With optB88-vdW, we obtain for Cu2GeO3 [Cc] a cell volume per atom of 12.8 Å3/atom.
Calculations on HfAuCuIn [F-43m] with DFT (PBEsol) yield a cell volume per atom of 17.3 Å3/atom.
Calculations on NaCaCdAs [F-43m] with DFT (PBEsol) yield a cell volume per atom of 23.5 Å3/atom.
With HSE06 hybrid DFT, we obtain for CdCu2GeTeSe3 [Cm] a cell volume per atom of 24.7 Å3/atom.
Calculations on InAl2BN4 [P-42m] (at 5 GPa) with DFT (PBEsol) yield a cell volume per atom of 10.0 Å3/atom.
With AM05, we obtain for Sr2FeAgO6 [R-3] a cell volume per atom of 12.1 Å3/atom.
With BLYP, we obtain for In5PSb4 [R3m] a cell volume per atom of 37.2 Å3/atom.
With DFT (PBEsol), we obtain for Sn2GeSe2S [Cm] a cell volume per atom of 24.0 Å3/atom.